DFT results

We ran SevenNet-0 (machine-learned potential) on GeIn2Te6 [C2/c] and found that its lowest Γ-point phonon frequency excluding acoustic modes (imaginary reported as negative) is 10.98 cm-1.

When the point defect Li_Ga in GaPt6Y [P4/mmm] (1 in 4) is calculated with DFT-r2SCAN, the length of lattice vector a is 4.027 angstrom, the c-axis lattice parameter is 7.896 angstrom, the mean dopant-site bond length (CN = 12) is 2.759 angstrom and the change in cell volume per atom is -0.493 %.

We ran DFT-r2SCAN on the point defect Cu_Ge (site 2 of 3) in Ge3SnTe4 [Pm] (1 in 12) (remark: doubtful: it includes the strain energy of another functional's geometry) and found that its substitution energy is 0.18 eV.

As measured, bulk Pd5Te (phase not stated) has a band gap of 0 eV (a metal, no gap). We ran HSEsol on Pd5Te(110) [C2/m] (9.2 Å film) and found that its computed energy gap is 0.00 eV.

When Au2IrMg3 [P4/mmm] is calculated with DFT-PBEsol, the B_0 is 108 GPa.

We ran DFT-r2SCAN on Ba4MgZnBi4 [I222] and found that its volume is 38.8 Å3/atom.

We ran DFT-HSE06 on a neutral Ag interstitial in AgAuS2 [C2/m] (36-atom cell, from the pure elements) (remark: doubtful: it includes the strain energy of another functional's geometry) and found that its defect formation enthalpy ΔH_f is 0.73 eV.

We ran DFT-HSE06 on the point defect Cd_Hg^0 in Cd2HgMg3Te6 [P3m1] (48-atom cell, from the pure elements) (remark: doubtful: it includes the strain energy of another functional's geometry) and found that its defect formation enthalpy ΔH_f is -0.62 eV.

When FrHPo(010) [Amm2] (12.5 Å film) is calculated with DFT-HSE06, the computed energy gap is 0.00 eV.

When Be2P4SiSn(100) [I-4] (13.1 Å film) is calculated with HISS, the ionization potential is 5.34 eV.

We ran DFT-r2SCAN on Ba substituting for La in LaRhSi2 [C2/c] (1 in 8) and found that its length of lattice vector a is 4.380 angstrom, its b-axis lattice constant is 17.02 angstrom, its c-axis lattice parameter is 4.203 angstrom, its mean dopant-site bond length (CN = 15) is 3.347 angstrom and its change in cell volume per atom is 1.215 %.

When Ba6F2NO3 [C2/m] is calculated with r2SCAN+D3(BJ)-ATM, the ΔH_f is -2.57 eV/atom.

We ran DFT-HSE06 on the point defect Lu_Ru (site 1 of 2) in 9R-barium ruthenate (1 in 6) and found that its average DOS within approximately ±0.4 eV of the Fermi level is 0.334 states/eV per atom.

We ran DFT-PBEsol on the point defect Nb_Mo (site 2 of 2) in Co3Mo2Ru3 [P-6m2] (1 in 6) and found that its average DOS within approximately ±0.4 eV of the Fermi level is 1.007 states/eV per atom.

When the point defect Zn_i^0 in Si3SrZn4 [P4/mmm] (32-atom cell) is calculated with DFT-r2SCAN, the average DOS within approximately ±0.4 eV of the Fermi level is 0.195 states/eV per atom.

When Hg2MgS3 [Cm] is calculated with DFT-HSE06, the computed energy gap is 1.43 eV.